First-principles data

trigonal HfZrNi₂Cu₂Al₂ (P3m1) (1 + 1 superlattice) was studied in optB86b-vdW, where its theoretical bandgap energy equals 0.00 eV.
monoclinic CrMnAsP (P2₁) (2 + 2 superlattice) was studied in HSE12, where its DOS within ~0.4 eV of E_F equals 0.248 states/eV per atom, its near-E_F spin polarization equals -30.20 % and its largest local spin magnetic moment μ_spin equals 3.301 Bohr magnetons.
rhombohedral BiInAsP (R3m) (2 + 2 superlattice) was studied in r²SCAN, where its DOS within ~0.4 eV of E_F equals 0.375 states/eV per atom.
Within PBEsol, monoclinic MgCdTeSe (Cm) (2 + 2 superlattice) is found to have a volume of 24.0 Å^3/atom.